DFT results

compound	space group	functional	result
tetragonal AsLaNi	I4₁md	r²SCAN	ρ × λ (worst axis) 67.1 ×10⁻¹⁶ Ω m²
PaI2Br2	Pbam	r2SCAN+rVV10	effective DOS Nv (T = 300 K) 9.8e+19 cm^-3; splitting between the top valence band and the next same-spin band 0.00 eV; energy distance to the opposite-spin VBM 2.15 eV
monoclinic FLuO₃Se	P2₁/m	r²SCAN	m*_DOS (electrons) 1.9 m_e; effective density of states in the conduction band at 300 K 6.5e+19 cm^-3; ΔE to next CB 1.23 eV; effective mass of holes 2.3 m_e; hole DOS effective mass 5.3 m_e; effective DOS Nv (T = 300 K) 3e+20 cm^-3
triclinic ClCuNbO₃	P1̄	r²SCAN	energy above the convex hull 58 meV per atom; crystal binding energy relative to isolated atoms 5.30 eV atom⁻¹; mass density 4.62 g cm⁻³
Nb6WAl	Amm2	r²SCAN	DOS at EF with SOC 0.76 per eV per atom; cohesive energy including spin-orbit coupling 6.26 eV atom⁻¹
triclinic Ag₂C₂O₅	P1	r2SCAN shifted to the HSE06 gap	long-wavelength limit of the optical refractive index n∞ 1.79; ε∞ 3.21; index of refraction at 589 nm 1.82; zero-frequency electronic birefringence Δn(0) 0.232; birefringence (λ = 589 nm) 0.246; constringence 40
monoclinic Al₂In₄La₃	C2/m	r²SCAN	E_form -0.60 eV atom⁻¹
tetragonal Ru₂ScTi	P4/mmm	r²SCAN	unsigned quadrupole coupling constant (QCC) of Ti 0.950 MHz; highest ν_NQR(Ti) 0.204 MHz; ruthenium electric field gradient (Vzz) 0.44 ×10²¹ V/m²; η of the EFG at Ru 0.00; unsigned quadrupole coupling constant (QCC) of Ru 4.85 MHz; highest ν_NQR(Ru) 1.46 MHz
tetragonal BiHfSn	P4/nmm	r2SCAN+rVV10	absorptive part ε2 of the interband dielectric function averaged from 800 to 2500 nm 20
triclinic AgLa₄Ru₂	P1	r²SCAN	distance between the nearest lanthanum and ruthenium atoms 2.46 Å; distance between the nearest ruthenium and silver atoms 2.92 Å
orthorhombic La₂Ru₃	Fdd2	r²SCAN	number of 5d electrons per lanthanum atom in filled states 2.1; EF-referenced center of mass of the occupied La 5d partial DOS -2.23 eV; number of 4f electrons per lanthanum atom in filled states 0.2; EF-referenced center of mass of the occupied La 4f partial DOS -1.67 eV; number of 4d electrons per ruthenium atom in filled states 7.2; EF-referenced center of mass of the occupied Ru 4d partial DOS -2.49 eV
Ba2PtZn3Sn4	P-4m2	r²SCAN	R at λ = 450 nm 53 %; R at λ = 550 nm 58 %; R at λ = 633 nm 54 %; R at λ = 650 nm 53 %
monoclinic GdI₆Ir	C2	HSE	calculated Eg^dir 2.65 eV; calculated band gap including spin-orbit coupling 2.38 eV
orthorhombic Ag₂Ga₃Y₃	Cmcm	r²SCAN	silver electric field gradient (Vzz) 7.16 ×10²¹ V/m²; η of the EFG at Ag 0.14
hexagonal CaGe₂Mn₃	P6₃/mmc	r²SCAN	local magnetic moment on Ge -0.10 μ_B
tetragonal Ag₂CaGa₂	I4/mmm	r²SCAN	hyperbolic window width 0.00 eV; absorptive part ε2 of the interband dielectric function averaged from 800 to 2500 nm 23